Simulation summary

Compound & Space group & Case & Method & Remark & Result \\
\hline
rutile SnO2 & - & Ag atom occupying a Sn lattice site (AgSn), net spin 0 μB at charge +1 and 1 μB at charge 0 & HISS & a lower electronic state was found; such barriers missed their lab check, and real ones can be far lower & Eb (Marcus), electron capture, q = +1 0.91 eV; hole capture barrier Eb (classical, CCD, initial charge state q = 0) 0.02 eV; hole capture barrier from Marcus theory (initial charge state 0) 0.01 eV \\
cubic diamond (C) & - & H-Al pair (H_i–Al_C), net spin 0 μB at charge 0 and 1 μB at charge -1 & DFT-r2SCAN & the pair isn't bound at some charges; other motions may carry the capture; one vibration describes it poorly; from an extrapolated curve; such barriers missed their lab check, and real ones can be far lower & hole capture barrier from Marcus theory (initial charge state -1) 0.34 eV \\
wurtzite GaN & P63mc & Cd on Ga's site next to a vacancy of Ga, net spin 3 μB at charge -1 and 2 μB at charge -2 & HISS & the spin is unsure; the pair isn't bound at some charges; such barriers missed their lab check, and real ones can be far lower & Eb (Marcus), electron capture, q = -1 0.51 eV; hole capture barrier from Marcus theory (initial charge state -2) 0.73 eV \\
baddeleyite-type HfO2 & - & Al-Al pair (AlHf–AlHf), net spin 1 μB at charge +1 and 0 μB at charge 0 & DFT-r2SCAN & the same atoms are lower as another defect; from an extrapolated curve; such barriers missed their lab check, and real ones can be far lower & Eb (Marcus), electron capture, q = +1 2.44 eV \\
beta-Si3N4 & P6_3/m, No. 176 & vacancy-O pair (VN–ON), on the N site with 3 Si neighbours at a mean 1.73 Å and the N site with 3 Si neighbours at a mean 1.74 Å, net spin 0 μB at charge 0 and 1 μB at charge -1, in a metastable form at charge -1 & HISS & such barriers missed their lab check, and real ones can be far lower & Eb (Marcus), electron capture, q = 0 0.05 eV \\
Si & - & O-In pair (O_i–In_Si), net spin 0 μB at charge +1 and 1 μB at charge 0 & HISS & other motions may carry the capture; such barriers missed their lab check, and real ones can be far lower & Eb (Marcus), electron capture, q = +1 0.55 eV \\
monoclinic Ga2O3 & - & vacancy-N pair (VGa–NO), on the Ga site with 4 O neighbours at a mean 1.84 Å and the O site with 3 Ga neighbours at a mean 1.87 Å, net spin 2 μB at charge 0 and 1 μB at charge -1 & DFT-r2SCAN & one charge is never the lowest (negative U); the host also self-traps holes; such barriers missed their lab check, and real ones can be far lower & hole capture barrier from Marcus theory (initial charge state -1) 0.06 eV \\
4H-SiC & - & vacancy-P pair (VSi–PSi), on the hexagonal site of Si and the quasi-cubic site of Si, net spin 2 μB at charge -1 and 1 μB at charge -2 & DD-r2SCAN & such barriers missed their lab check, and real ones can be far lower & Eb (Marcus), electron capture, q = -1 0.30 eV \\
Ge & - & B–vacancy pair (VGe–BGe), net spin 1 μB at charge 0 and 0 μB at charge -1 & DFT-HSE06 & the spin is unsure; the pair isn't bound at some charges; other motions may carry the capture; such barriers missed their lab check, and real ones can be far lower & Eb (Marcus), electron capture, q = 0 0.58 eV \\
AlN & - & P atom occupying a N lattice site (PN), net spin 0 μB at charge +4 and 1 μB at charge +3 & DFT-HSE06 & it has rearranged away from the named sites; the same atoms are lower as another defect; a lower electronic state was found; an unsure charge correction; one vibration describes it poorly; such barriers missed their lab check, and real ones can be far lower & Eb (Marcus), electron capture, q = +4 1.59 eV; hole capture barrier Eb (classical, CCD, initial charge state q = +3) 0.66 eV; hole capture barrier from Marcus theory (initial charge state +3) 0.45 eV \\
zinc-blende InP & F-43m & Nb on In's site, net spin 0 μB at charge +2 and 1 μB at charge +1 & DD-r2SCAN & such barriers missed their lab check, and real ones can be far lower & Eb (Marcus), electron capture, q = +2 1.66 eV; hole capture barrier Eb (classical, CCD, initial charge state q = +1) 0.03 eV; hole capture barrier from Marcus theory (initial charge state +1) 0.03 eV \\
ordered Hf0.5Zr0.5O2 & Pc, No. 7 & H-Sc pair (H_i–Sc_Hf), net spin 1 μB at charge -1 and 0 μB at charge -2 & DD-r2SCAN & one charge is never the lowest (negative U); a lower electronic state was found; such barriers missed their lab check, and real ones can be far lower & Eb (Marcus), electron capture, q = -1 0.00 eV \\